Computed values

NbCo6Al5 (010) surface (Cmmm), film 12.2 angstroms in thickness
functional: DFT-PBEsol
work function: 4.96 eV

Hf2Mo4CN5 (C2), V_Hf^{0}, vs. pure elements, 36 atoms/cell
functional: DFT-PBEsol
defect formation energy: 4.25 eV

Mg2Pd (I41/amd), neutral Pd vacancy, 48-atom cell
functional: DFT-HSE06
density of states within about 0.4 eV of the Fermi level: 0.340 states/eV per atom

Ga5P2Sb3 (R3m), (11-20) surface, 4.1 Å film
functional: DFT-HSE06
ionization potential: 5.53 eV

MnAu4Ag (P4/mmm), Mo_Mn, sublattice concentration 1/4
functional: DFT-r2SCAN
remark: not the ground state
lattice constant a: 3.454 Å
lattice constant c: 8.752 Å
mean distance from the doped site to its 10 nearest neighbours: 2.851 Å
change in volume per atom: 0.743 %

Ca2Zn2Bi3 (P-1)
functional: N12
density of states within about 0.4 eV of the Fermi level: 0.225 states/eV per atom

Pd6NiAg (P4/mmm), V_Pd^{0} (next to 4 Ag and 8 Pd), 32-atom supercell
functional: DFT-PBEsol
density of states within about 0.4 eV of the Fermi level: 1.344 states/eV per atom
spin polarisation near the Fermi level: -29.51 %
net spin moment of the cell: 7.013 μB
largest spin moment on one atom: 0.868 μB

IrCoNi2Al4 (I4mm), Al_Ir^{0}, vs. pure elements, 32 atoms/cell
functional: mBEEF
remark: doubtful: it includes the strain energy of another functional's geometry
defect formation energy: 2.46 eV

T2-Ta5B2Si (I4/mcm), V_Ta^{0} (9-fold site), 32-atom supercell
functional: DFT-r2SCAN
density of states within about 0.4 eV of the Fermi level: 0.341 states/eV per atom

AgS2 (Cc), Cl_S (site 3 of 4), sublattice concentration 1/32
functional: OFR2
net spin moment of the cell: 1 μB
largest spin moment on one atom: 0.249 μB

BaCdBiF (P4/nmm)
functional: DFT-PBEsol
remark: doubtful: the cell is unstable against strain in DFT
elastic constant C11: 88.98 GPa
elastic constant C12: 20.36 GPa
elastic constant C13: 29.83 GPa
elastic constant C33: 43.24 GPa
elastic constant C44: -53.89 GPa

SrTl3 (111) surface (Pm-3m), film 8.4 angstroms in thickness
functional: r2SCAN+SOC
work function: 3.20 eV

Hg2ZnSTe2 (P3m1), Li_Hg (next to 4 Te), sublattice concentration 1/8
functional: DFT-PBEsol
remark: doubtful: the moment doesn't fit the electron count, so bands are partly filled on this k-mesh
calculated gap between filled and empty levels: 0.000 eV

RhCo5Ni2 (Pmmn), Co_Ni^{0}, 32-atom supercell
functional: DFT (LDA)
density of states within about 0.4 eV of the Fermi level: 1.160 states/eV per atom
spin polarisation near the Fermi level: -31.40 %
net spin moment of the cell: 41.71 μB
largest spin moment on one atom: 1.678 μB

MgS (P42/mnm)
functional: HSE12
calculated band gap: 4.84 eV

SrH2S2 (P-3m1), V_H^{0}, vs. pure elements, 45 atoms/cell
functional: rVV10
defect formation energy: 1.58 eV

Sc3ZrSb2 (P-4m2), Zr_Sb^{0}, vs. pure elements, 24 atoms/cell
functional: MACE-MPA-0 (machine-learned potential)
defect formation energy: 3.63 eV

Mo2SeTe3, isolated sheet
functional: DFT (LDA)
density of states within about 0.4 eV of the Fermi level: 0.317 states/eV per atom

PdAgSn4 (101) surface (P4/mmm), film 7.6 angstroms in thickness
functional: rev-vdW-DF2
remark: doubtful
density of states within about 0.2 eV of the Fermi level: 0.380 states/eV per atom

FePd9Ag2 (P4/mmm)
functional: r2SCAN+rVV10
density of states within about 0.4 eV of the Fermi level: 0.810 states/eV per atom
spin polarisation near the Fermi level: -25.77 %
largest spin moment on one atom: 3.609 μB

Na3AgAu2C6 (C2/m)
functional: DFT-PBEsol
volume: 18.0 Å³ per atom

TaWO4, (100) surface slab, t_film ≈ 8 Å, surface ∥ parent {001}_tet, Ru replacing the outermost Ta
functional: DFT-r2SCAN
net moment: 0.00 μB per atom

Cd3Hg2ZnSe6 (Pm), As_Se (site 5 of 6), sublattice concentration 1/12
functional: PBEsol+D3
remark: doubtful
net spin moment of the cell: 0.146 μB
largest spin moment on one atom: 0.047 μB

1T-TiTe2 (P-3m1)
functional: r2SCAN+rVV10
lattice constant a: 3.783 Å
lattice constant c: 6.605 Å
measured: a = 3.773 Å